DFT results

| Formula | Symmetry | Case | Functional | Result |
|---|---|---|---|---|
| Zr$_2$TeI$_2$ | P-62c | scheme: MBD-FI, parts: layers | HSE06+MBD-FI | HSE06+MBD-FI exfoliation energy 16.1 meV Å⁻² |
| Ti$_2$C | Fd-3m | - | DFT (r2SCAN) | density ρ 4.47 g/cm³; cohesive energy 6.41 eV atom⁻¹; density of states at the Fermi energy 0.376 per eV per atom |
| AlSc$_3$Co$_2$O$_8$ | P4$_3$32 | - | r²SCAN+U | formation energy -3.04 eV atom⁻¹ |
| Re$_4$V$_3$N$_5$ | P-6m2 | - | DFT (PBEsol) | density ρ 13.60 g/cm³; formation energy ΔE$_{cp}$ relative to the most competing phases 11 meV atom⁻¹; density of states at the Fermi energy 0.27 per eV per atom |
| Ni$_3$Nb | P6$_3$/mmc | - | DFT (r2SCAN) | density ρ 9.28 g/cm³; formation energy ΔE$_{cp}$ relative to the most competing phases 16 meV atom⁻¹; cohesive energy 5.36 eV atom⁻¹; density of states at the Fermi energy 0.54 per eV per atom |
| ZnHf | Pm-3m | (211)-oriented surface | DFT (PBEsol) | E$_{surf}$ 2.08 J/m2 |
| Sn$_2$Ir | Fm-3m | (111)-oriented surface, slab: large | DFT (r2SCAN) | ΔE_H* (r2SCAN) -0.36 eV; ΔE$_{ads}$(CO) at the r²SCAN level -1.54 eV; E$_{ads}$(H) − E$_{ads}$(CO) (r²SCAN) 1.18 eV |
| ZrGe$_7$O$_{16}$ | P2 | - | hybrid DFT (HSE06) | mean atomic volume 16.9 A^3/atom |